AM05 run on monoclinic NbTa2Ti3C6 (P2/m, monoclinic) (remark: doubtful: it includes the strain energy of another functional's geometry) finished: enthalpy of mixing ΔH_mix from the P2/m end members TiTaC2 and TiNbC2 = -1.259 meV/atom